First-principles data

With PET-OMat-S (machine-learned potential), we obtain for Ni2Cu3Al3 (P4mm, tetragonal) a ΔHf of -0.22 eV/atom.

Calculations on ordered Cd0.4Zn0.6S0.8Se0.2 (R3m, rhombohedral) with DFT (LDA) (remark: doubtful: it includes the strain energy of another functional's geometry) yield a ΔHf of -0.75 eV/atom.

With DFT-r2SCAN, we obtain for Cs4SnS4 (P-43m, cubic) (remark: doubtful: it includes the strain energy of another functional's geometry) a ΔHf of -1.20 eV/atom.

With SevenNet-l3i5 (machine-learned potential), we obtain for GeO (Cmce) (remark: doubtful: it includes the strain energy of another functional's geometry) a ΔHf of -0.97 eV/atom. Experiment gives GeO (phase not stated) a formation enthalpy of -262 kJ/mol (298 K).

Calculations on TaSiC2 (Pmm2, orthorhombic) with DFT-PBE (remark: doubtful: it includes the strain energy of another functional's geometry) yield a ΔHf of 0.44 eV/atom.

Calculations on ordered Hf0.25Ti0.75N (Pm-3m, cubic) with SevenNet-l3i5 (machine-learned potential) yield a ΔHf of -1.75 eV/atom.

Calculations on BiSbSe2Te (R3m, rhombohedral) with PET-MAD-S 1.6+D3(BJ) (machine-learned potential) yield a ΔHf of -0.28 eV/atom.

Calculations on ordered W0.5Mo0.5 (Cmmm, orthorhombic) with DFT (LDA) (remark: doubtful: it includes the strain energy of another functional's geometry) yield a ΔHf of 0.01 eV/atom.

Calculations on Lu2NAs (P3m1, trigonal) with DFT-PBE (remark: doubtful: it includes the strain energy of another functional's geometry) yield a ΔHf of -1.03 eV/atom.

Calculations on sodium bismuth disulfide (NaBiS2) (Cmmm, orthorhombic) with DFT (LDA) (remark: doubtful: it includes the strain energy of another functional's geometry) yield a ΔHf of -0.82 eV/atom.

With revPBE, we obtain for Fe2OSe (R-3m) (remark: not the ground state) a ΔHf of -0.34 eV/atom.

Calculations on ZrTiNbN3 (Imm2) with MACE-MPA-0 (machine-learned potential) yield a ΔHf of -1.47 eV/atom.